| Compound | Symmetry | System | Theory | Remark | Result |
|---|---|---|---|---|---|
| (100) Ti2Pd2Ag surface | P4/mbm, tetragonal | 11.1 Å thick film | hybrid DFT (HSE06) | - | density of states within about 0.2 eV of the Fermi level 0.678 states/eV per atom |
| (001) Ag2Zn3Ga2 surface | C2/m, monoclinic | 6.5 Å thick film | DFT-PBEsol | - | density of states within about 0.2 eV of the Fermi level 0.315 states/eV per atom |
| (11-20) ordered W0.25Mo0.75Ru surface | P-6m2, hexagonal | 5.5 Å thick film | DFT-PBEsol | - | density of states within about 0.2 eV of the Fermi level 1.137 states/eV per atom |
| (100) MgCu5 surface | C2/m, monoclinic | 15.5 Å thick film | hybrid DFT (HSE06) | - | density of states within about 0.2 eV of the Fermi level 0.234 states/eV per atom |
| MgZr2 | - | (10-11)-cut slab, thickness ≈ 14 Å, Cd substituted for the outermost Mg | DFT-PBEsol | - | density of states within about 0.2 eV of the Fermi level 0.935 states/eV per atom |
| (110) Sc3VRu4 surface | P4/mmm, tetragonal | 10.9 Å thick film | optB88-vdW | - | density of states within about 0.2 eV of the Fermi level 0.653 states/eV per atom |
| (110) Nb2W2Mo surface | Fmm2, orthorhombic | 7.8 Å thick film | HISS | - | density of states within about 0.2 eV of the Fermi level 0.619 states/eV per atom |
| Hf2VS4Te2 | C2/m | - | rVV10 | doubtful | density of states within about 0.2 eV of the Fermi level 0.515 states/eV per atom |
| (110) CrCu8 surface | I4/mmm, tetragonal | 10.8 Å thick film | DFT (r2SCAN) | - | density of states within about 0.2 eV of the Fermi level 0.352 states/eV per atom; spin polarisation near the Fermi level -3.70 % |
| (010) La2CuSn6 surface | Amm2, orthorhombic | 8.9 Å thick film | DFT-PBEsol | - | density of states within about 0.2 eV of the Fermi level 0.515 states/eV per atom |
| TiPdP | - | (001)-cut slab, approximately 11 Å thick, indexed in the ordered unit cell, with Hf on the outermost Ti sites | optB86b-vdW | - | density of states within about 0.2 eV of the Fermi level 0.713 states/eV per atom |
| Ag5Cu4 | Fmmm, orthorhombic | - | DFT-PBEsol | - | density of states within about 0.2 eV of the Fermi level 0.285 states/eV per atom; shear modulus (Hill average) 36.38 GPa; Young's modulus (Hill average) 100.0 GPa; Poisson's ratio (Hill average) 0.375; longitudinal speed of sound in a polycrystal 4.216 km/s; transverse speed of sound in a polycrystal 1.885 km/s |
| (100) La3PdZn surface | C2/m, monoclinic | 8.2 Å thick film | DFT (r2SCAN) | - | density of states within about 0.2 eV of the Fermi level 1.042 states/eV per atom |
| Sc2Zn | I4/mmm | - | DFT-PBEsol | - | density of states within about 0.2 eV of the Fermi level 1.418 states/eV per atom; mean Fermi velocity 1.840 10⁵ m/s; shear modulus (Hill average) 41.71 GPa; Young's modulus (Hill average) 104.3 GPa; elastic constant C11 108.8 GPa; elastic constant C12 44.86 GPa |
| Y2RuNi | Fm-3m | (110) surface, 4.7 Å film | DFT (r2SCAN) | - | density of states within about 0.2 eV of the Fermi level 0.762 states/eV per atom |
| Ti4Mo | P21/m, monoclinic | - | DFT-PBEsol | - | density of states within about 0.2 eV of the Fermi level 1.499 states/eV per atom; shear modulus (Hill average) 27.30 GPa; Young's modulus (Hill average) 76.77 GPa; Poisson's ratio (Hill average) 0.406; longitudinal speed of sound in a polycrystal 5.397 km/s; transverse speed of sound in a polycrystal 2.145 km/s |